DFT results

Si, substitutional Sb impurity paired with the N interstitial, charge state +2 by r2SCAN (remark: such values missed their lab check; one k-point can split like atoms by about 0.3 eV; the frozen core may make Si's shifts 10 to 20% too large) => Si 2p XPS binding energy shift from the pristine host (initial-state approximation, one atom 1.2 Å away from the defect center) 1.60 eV, Si 2p XPS binding energy shift from the pristine host (initial-state approximation, one atom 2.1 Å away from the defect center) 1.69 eV, Si 2p ΔBE (initial state, defective minus perfect crystal, 2-atom average at 3.1 Å from the defect center) 0.49 eV, Si 2p XPS binding energy shift from the pristine host (initial-state approximation, one atom 3.4 Å away from the defect center) 0.62 eV, Si 2p XPS binding energy shift from the pristine host (initial-state approximation, one atom 3.5 Å away from the defect center) 0.62 eV, Si 2p ΔBE (initial state, defective minus perfect crystal, 2-atom average at 3.6 Å from the defect center) 0.86 eV
gas-phase reaction e + InFBr₂ → InBr₂ + F⁺ + 2e by B2GP-PLYP-D3(BJ)//ωB97X-D3(BJ) (remark: not checked against measurements) => reaction threshold energy from thermochemistry at 0 K 21.75 eV